Calculated properties

Within PET-MAD-S 1.6 (machine-learned potential), TaNbCTe (Imm2) is found to have a bulk modulus B0 of 146 GPa.

ScInSe3 (P3m1) was studied in PET-OMat-S+D3(BJ) (machine-learned potential), where its bulk modulus B0 equals 37 GPa.

HgZn7Te8 (Pm) was studied in PET-OMat-S (machine-learned potential), where its bulk modulus B0 equals 40 GPa.

MoGeSi (I4mm) was studied in DFT (PBEsol), where its bulk modulus B0 equals 199 GPa.

Within DFT (r2SCAN), alpha-germanium is found to have a bulk modulus B0 of 71 GPa. Experimentally, it has a bulk modulus of 75 GPa (diamond, 300 K).

Within PET-OMAD-S (machine-learned potential), Al5P4As (Imm2) is found to have a bulk modulus B0 of 79 GPa.

Ta2WCN2 (Amm2) was studied in MACE-MPA-0 (machine-learned potential), where its bulk modulus B0 equals 333 GPa.

Within MACE-MPA-0+D3(BJ) (machine-learned potential), Na2TaNbO6 (R3) is found to have a bulk modulus B0 of 126 GPa.